{"formula": "Bi2O5Sr2", "sg": "No. 11", "case": "Mg-for-Bi substitution (site 1 of 2), 1 in 8", "xc": "DFT (PBEsol)", "energy of substitution [eV]": -0.21}
{"formula": "Br2F4GeNa2Sn", "sg": "No. 6", "xc": "DFT (r2SCAN)", "remark": "doubtful", "harmonic mean of the directional hole effective masses [m_0]": 1.827}
{"formula": "Ge2Pd6Sc", "sg": "No. 189", "xc": "hybrid DFT (HSE06)", "average volume per atom [Å3/atom]": 15.4}
{"formula": "Ba3Hf2InO9", "sg": "P-3m1", "case": "Ca substituting for Ba (site 1 of 2), 1 in 6", "xc": "DFT (r2SCAN)", "average DOS within approximately ±0.4 eV of the Fermi level [states/eV per atom]": 0.769}
{"formula": "MgS3Zn2", "sg": "No. 119", "case": "(100) surface, 3.8 Å film", "xc": "r2SCAN+D4", "calculated direct band gap [eV]": 3.477}
{"formula": "BaSiSr", "sg": "No. 216", "case": "(110) surface, 13.6 Å film", "xc": "hybrid DFT (HSE06)", "valence band maximum below the vacuum level [eV]": 2.77}
{"formula": "GeNi2Pd2Sn", "sg": "No. 2", "xc": "MACE-MPA-0 (machine-learned potential)", "speed of sound (shear waves, polycrystal) [km/s]": 1.579, "elastic Debye temperature θ_D [K]": 215.5}
{"formula": "Al3CuPt2", "sg": "No. 115", "case": "Pb-for-Al substitution (next to 4 Pt), 1 in 12", "xc": "DFT (r2SCAN)", "unit-cell edge length a [Å]": 4.209, "c [Å]": 11.68, "avg. dopant–NN distance (4 neighbors) [Å]": 2.706, "ΔV/V (per-atom volumes) [%]": 2.862}
{"formula": "Al2InP2Sb", "sg": "No. 119", "case": "(100) surface, 6.2 Å film", "xc": "LAK", "remark": "doubtful: it includes the strain energy of another functional's geometry", "E_surf [J/m2]": 0.81}
{"formula": "AlGa3In4Sb8", "sg": "No. 6", "case": "Hg-for-Ga substitution (site 1 of 3), 1 in 6", "xc": "DFT (r2SCAN)", "unit-cell edge length a [Å]": 7.744, "b lattice parameter [Å]": 4.489, "c [Å]": 14.85, "avg. dopant–NN distance (4 neighbors) [Å]": 2.795, "ΔV/V (per-atom volumes) [%]": 0.808}
{"formula": "ordered Al1.5Ga0.5Te5", "sg": "No. 8", "xc": "r2SCAN+rVV10", "E_f [eV per atom]": -0.35}
{"formula": "AlGaInP3", "sg": "No. 36", "xc": "hybrid DFT (HSE06)", "E_f [eV per atom]": -0.51}
{"formula": "C4Hf2MoN4Ta2Zr3", "sg": "No. 12", "xc": "PET-MAD-S 1.6 (machine-learned potential)", "B_0 [GPa]": 232}
{"formula": "Hf2NiSi2", "sg": "P4/mbm", "xc": "DFT (r2SCAN)", "average volume per atom [Å3/atom]": 15.5}
{"formula": "AsCuKNa", "sg": "No. 11", "case": "Cd-for-Cu substitution, 1 in 8", "xc": "hybrid DFT (HSE06)", "calculated widest gap in the density of states around E_F [eV]": 1.278, "calculated ε(lowest unoccupied) − ε(highest occupied) [eV]": 0.000}
{"formula": "CoIrLa6", "sg": "No. 148", "case": "Pd-for-Co substitution, 1 in 4", "xc": "hybrid DFT (HSE06)", "average DOS within approximately ±0.4 eV of the Fermi level [states/eV per atom]": 0.898}
{"formula": "Ag9GaSn17", "sg": "No. 107", "xc": "DFT (PBEsol)", "remark": "doubtful: it relaxed to a cell whose proportions differ from the given one's by over 8%", "average DOS within approximately ±0.4 eV of the Fermi level [states/eV per atom]": 0.393}
{"formula": "Y6BiAs2S3", "sg": "P-1", "case": "neutral S vacancy (site 1 of 2), 36-atom cell", "xc": "hybrid DFT (HSE06)", "average DOS within approximately ±0.4 eV of the Fermi level [states/eV per atom]": 0.299}
{"formula": "Na2AgCl3", "sg": "C2/m", "case": "Pb substituting for Ag, 1 in 5", "xc": "hybrid DFT (HSE06)", "calculated widest gap in the density of states around E_F [eV]": 3.804, "calculated ε(lowest unoccupied) − ε(highest occupied) [eV]": 0.000}
{"formula": "FePt2Ni", "sg": "P4/mmm", "xc": "DFT (r2SCAN)", "unit-cell edge length a [Å]": 3.857, "c [Å]": 3.639, "measured": "a = 3.871, c = 3.635 Å (ferronickelplatinum)"}
{"formula": "VGaO2", "case": "(11-20) film, about 8 Å thick (on the ordered crystal's own axes), with In for the outermost Ga", "xc": "hybrid DFT (HSE06)", "remark": "doubtful", "calculated electronic band gap [eV]": 0.00}
{"formula": "L12 Co3Cr", "xc": "DFT (r2SCAN)", "calculated electronic band gap [eV]": 0.00}
{"formula": "GeO8Sn2Zn2", "sg": "No. 12", "case": "(100) surface, 5.2 Å film", "xc": "DFT (PBEsol)", "⟨d_NN⟩ [Å]": 1.930, "slab thickness between the outermost nuclei [Å]": 3.308, "minimum nearest-neighbour distance [Å]": 1.874}
{"formula": "CsTeTl", "sg": "No. 156", "case": "Zn-for-Tl substitution, 1 in 9", "xc": "DFT (r2SCAN)", "unit-cell edge length a [Å]": 4.925, "c [Å]": 6.483, "avg. dopant–NN distance (3 neighbors) [Å]": 2.667, "ΔV/V (per-atom volumes) [%]": -2.136}
{"formula": "Cd5Zn5S8Se2", "sg": "Cm", "case": "neutral Zn vacancy (site 2 of 5), 40-atom cell", "xc": "DFT (PBEsol)", "calculated widest gap in the density of states around E_F [eV]": 1.185, "calculated ε(lowest unoccupied) − ε(highest occupied) [eV]": 0.000}
{"formula": "Ba2Bi2O2Te3", "sg": "No. 12", "xc": "DFT (r2SCAN)", "E_f [eV per atom]": -1.56}
{"formula": "Mg3CdZn3O7", "sg": "Cm", "case": "neutral Mg vacancy (site 3 of 3), 28-atom cell", "xc": "DFT (r2SCAN)", "calculated widest gap in the density of states around E_F [eV]": 1.180, "calculated ε(lowest unoccupied) − ε(highest occupied) [eV]": 0.000}
{"formula": "Pd2Sc3Zn3", "sg": "No. 189", "case": "neutral Pd self-interstitial, 24-atom cell, from the pure elements", "xc": "DFT (r2SCAN)", "E_f [eV]": -1.51}
{"formula": "PPtTm", "sg": "No. 187", "xc": "DFT (PBEsol)", "remark": "doubtful", "average DOS within approximately ±0.4 eV of the Fermi level [states/eV per atom]": 2.681}
{"formula": "SrVZnF6", "sg": "P312", "case": "neutral V interstitial, 27-atom cell", "xc": "PBEsol+DMFT", "largest screened d-shell local moment in the paramagnetic phase [μ_B]": 2.996, "max. d-shell μ_inst [μ_B]": 3.059}
{"formula": "GaInO4Zn", "sg": "No. 160", "case": "Pb-for-In substitution, 1 in 4", "xc": "DFT-LDA", "remark": "doubtful: the k-mesh, or the interpolation on it, may be too coarse", "cell spin magnetic moment [μ_B]": 0.124, "maximum spin magnetic moment on a single atom [μ_B]": 0.029}
{"formula": "PtCu3", "sg": "P63/mmc", "case": "(0001) surface, 4.2 Å film", "xc": "DFT (r2SCAN)", "E_vac − E_F [eV]": 5.09}